Computed values

| Formula | Symmetry | Case | Method | Calculated bandgap [eV] | expt. |
|---|---|---|---|---|---|
| trigonal Cs$_3$H$_2$I | #164 | - | hybrid DFT (HSE06) | 3.7 | - |
| monoclinic InLuNb$_2$O$_8$ | #8 | - | hybrid DFT (HSE06) | 4.9 | - |
| PdAl2 | P-62m | - | MS-B86bl | 0.0 | - |
| ZB indium phosphide | - | +3.6% shear strain between [001] and [110] | hybrid DFT (HSE06) | 1.2 | unstrained InP (cubic, F-43m): band gap = 1.34 eV (293 K) |
| SnSi3 | Imm2 | +1.6% uniaxial strain along [001], other dimensions held | hybrid DFT (HSE06) | 0.6 | - |
| trigonal CdPb$_5$S$_5$Se | #156 | +2% uniaxial strain along [0001] | HISS+SOC | 0.7 | - |
| trigonal ordered CdSe$_{0.5}$S$_{0.5}$ | #156 | 3 + 3 superlattice | hybrid DFT (HSE06) | 1.6 | - |
| Sr2MgBi2 | Cmc21 | - | HISS+SOC | 0.7 | - |
| tetragonal AlMg | #123 | - | DFT (r2SCAN) | 0.0 | AlMg (phase not stated): band gap = 0 eV (metallic, no gap) |
| stannite copper zinc germanium selenide | #121 | +2% biaxial strain in the (001) plane, other dimensions held | hybrid DFT (HSE06) | 0.8 | unstrained Cu2ZnGeSe4 (phase not stated): band gap = 1.57 eV (300 K, direct, average or recommended value) |
| tetragonal HgMg$_2$Se$_4$Zn | #115 | - | hybrid DFT (HSE06) | 2.0 | - |
| tetragonal FeHf$_2$Rh | #123 | - | MGGAC | 0.0 | - |